First-principles data

face-centered cubic ruthenium metal by PBEsol -> highest zone-centre vibration of the computed cell 155.8 cm⁻¹, Poisson's ratio (Hill average) 0.259, longitudinal speed of sound in a polycrystal 6.962 km/s, transverse speed of sound in a polycrystal 3.973 km/s, elastic Debye temperature 553.8 K [observed: Ru (P63/mmc): Debye temperature = 600 K (0 K); Ru (hcp, P63/mmc): Poisson's ratio = 0.25 (298 K, annealed), longitudinal speed of sound = 6530 m/s, or 6.53 km/s (293 K), transverse speed of sound = 3740 m/s]
HfPtS3Se (space group P3m1) by HSE06+D3(BJ) -> calculated band gap 0.76 eV
ordered Hf0.5Zr0.5Ge (space group R-3m) by BEEF-vdW -> density of states within about 0.2 eV of the Fermi level 0.257 states/eV per atom, mean Fermi velocity 4.800 10⁵ m/s
Ti2CuSn (space group P4/mmm) by HSE06 -> bulk modulus 124 GPa
CuZn2BS4 (space group I-4) by PBEsol -> bulk modulus 99 GPa
Ba2FeO3 (space group Immm) by r²SCAN (remark: doubtful) -> formation energy -2.36 eV per atom
LaCoPtAs2 (space group I-4m2) by MACE-MPA-0 (machine-learned potential) -> volume 18.7 Å³ per atom
Sr2RuH6 (space group Fm-3m), +1% biaxial strain in the (001) plane by r²SCAN+D3(BJ)-ATM -> lowest optical phonon at the zone centre (negative if imaginary) 134.1 cm⁻¹, mean electronic relative permittivity 4.002, long-wavelength refractive index (mean over directions) 2.000, birefringence (extraordinary less ordinary index) -0.004
LiCd2GaS4 (space group I-42m), (001)-plane biaxial strain: +1.5% by HSE06 (remark: doubtful: two programs disagree under PBEsol) -> shortest distance from S to its first shell of neighbours 2.294 Å
KMg4SbBi2 (space group P4/mmm), +2.4% uniaxial strain along [001] by PET-OMAD-S (machine-learned potential) -> volume 30.9 Å³ per atom
Cd2Si2PSbAs2 (space group C2) by r²SCAN+SOC -> volume 24.7 Å³ per atom
Co3NCl2I (space group Pm) by LDA (remark: doubtful) -> volume 16.1 Å³ per atom
BaSn2Te3 (space group P-3m1) by rVV10+SOC (remark: without LO-TO splitting) -> highest zone-center phonon frequency 125 cm⁻¹
KAuO2 (potassium aurate(III)) (space group Cmcm), (001)-plane biaxial strain: -0.75% by PBEsol -> static dielectric constant 6.2
ordered MgS0.8Te0.2 (space group I-4m2), (001)-plane biaxial strain: +0.75% by HSE06 -> lattice constant a 4.167 Å, lattice constant c 28.45 Å, density 2.537 g/cm³, mean distance to the nearest neighbour 2.500 Å, shortest distance from Te to its first shell of neighbours 2.735 Å, longest distance from Te to its first shell of neighbours 2.735 Å
Cu2ZnPbSe4 (space group I-4) by PBEsol (remark: without LO-TO splitting) -> highest zone-center phonon frequency 207 cm⁻¹